Calculations on Cu5NbPt6 in No. 65 with r2SCAN yield a L* of 83, an a* coordinate in CIELAB color space of -2, a CIELAB b* of 2 and a CIELAB chroma of 2.
With r2SCAN+U, we obtain for manaksite (KMnNaO10Si4) a 2p-projected electron count per O site in the occupied bands of 5.2 and a barycentre of the filled part of the O 2p band referenced to the valence band edge E_v of -4.50 eV.
Calculations on N2NaO8 in No. 2 with r2SCAN+rVV10 yield an O–O nearest-neighbor distance of 1.17 Å, a closest N–O contact distance of 1.24 Å and a closest Na–O contact distance of 2.36 Å.
With r2SCAN, we obtain for Sr4AgF10 in R-3m an electric field gradient V_zz at Ag of 28.6 ×10²¹ V/m² and a η_Q(Ag) of 0.00.